Simulation summary

[HSE] alpha-aluminum oxide, hafnium–vacancy complex (Hf_Al–Va_O), charge 0, spin 1/2, about C1 symmetry, nucleus: O with 4 Al at 1.85 to 2.02 Å, 3.27 Å from the atom with the most spin: smallest-magnitude principal value of the ¹⁷O hyperfine tensor = -24.7 MHz, ¹⁷O principal hyperfine coupling constant (middle by magnitude) = -24.8 MHz, ¹⁷O A-tensor eigenvalue of largest magnitude = -39.6 MHz, core contribution to the ¹⁷O Fermi contact term = 3.55 MHz